Calculated properties

B3LYP-D4/C-PCM run on IM2 along the aqueous-phase pathway for Si–N bond breaking by the H2F3⁻ anion in the Si(NHSiH3)(NH2)2-NHSiH3 cluster model of silicon nitride, 3 further explicit waters, etchant at 1 mol/L, associative path; at this point: adduct finished: interatomic distance r(Si-N) for the bond to the departing group = 1.724 Å, Si–F distance to the incoming group = 1.731 Å, angle of the new bond relative to the bond to the leaving group = 91 deg